First-principles data

clean (010)-oriented β-Ga2O3 slab, reaction GaCl3(PEt3)2* + 3 H* (on O) → Ga vacancy holding 3 H + GaCl3(PEt3)2(g) at a top Ga atom (originally bonded to 3 O), periodic surface cell, 1.37 nm² in area; HSE06-D3(BJ)//r2SCAN+rVV10 (remark: not checked against measurements; a state may be metastable; crowded by its periodic images; the surface is metastable, as it has a lower form); etch product desorption energy: 3.22 eV